DFT results

TiP2Se6 [R3] / r2SCAN+rVV10 / density 4.19 g/cm³ / energy above competing phases -40 meV/atom / cohesive energy 3.65 eV/atom
YAlC [Cmcm] / r²SCAN / density 4.32 g/cm³ / energy above competing phases 5 meV/atom / cohesive energy 5.62 eV/atom / states at Fermi level 0.12 per eV per atom